Simulation summary

With PBE, we obtain for the (100) facet of tetragonal SrTiO₃ (8.3 Å thick layer) a mean distance to the nearest neighbour of 2.015 Å, a distance between the film's outermost nuclei of 7.622 Å and a shortest distance between two atoms of 1.768 Å. Calculations on an ultrathin sheet of CdI2-type SnSe₂ (1-layer) with PBE+D3(BJ) yield a hole mass (harmonic mean over directions) of 0.363 m_e. With PBEsol, we obtain for Ta₂W₂CN₃ (space group P3m1, No. 156) (remark: without LO-TO splitting) a highest zone-center phonon frequency of 714 cm⁻¹. Calculations on the (100) facet of PtNiSi₂ (space group Pmn2₁, No. 31) (3.5 Å thick layer) with RPBE (remark: doubtful: it includes the strain energy of another functional's geometry) yield a surface energy of 1.39 J/m².